[HSE06] FrBi(CO₃)₂ (space group C2/c): calculated energy band gap = 5.73 eV
[HSE06] three-layer Aurivillius La₂Bi₂Ti₃O₁₂: calculated energy band gap = 3.62 eV
[r2SCAN] Pr₂MoC₂ (space group P4₂/mnm) (remark: 4f levels left out): calculated energy band gap = 0.00 eV
[HSE06] Fr2MnS2 (space group Ibam): calculated energy band gap = 2.93 eV
[HSE06] RbTlPdCl4 (space group Pmmm): calculated energy band gap = 2.68 eV
[r2SCAN] MgNi₂In₂ (space group Pmmn): calculated energy band gap = 0.00 eV
[HSE06] Ag₂RhF₆ (space group P4₂/mnm): calculated energy band gap = 0.90 eV
[HSE06] ScVFe₄ (space group F4̄3m): calculated energy band gap = 0.00 eV
[r2SCAN] Cu₅Zn₂Al₂ (space group C2/m): calculated energy band gap = 0.00 eV
[r²SCAN+rVV10] Rb₂PbUS₄ (space group P2/m): calculated energy band gap = 0.74 eV
[HSE06] Hf2CCl2 (space group P-3m1): calculated energy band gap = 0.00 eV
[HSE06] Sc₂ZnSn₂ (space group P4/mbm): calculated energy band gap = 0.00 eV